r2SCAN gives Pd2PtC2 in C2 an average distance from the C site to its 7 nearest neighbors of 2.378 Å.